First-principles data

r²SCAN+rVV10 gives ZrGeO4 [I41/amd] an E_form of -2.84 eV/atom.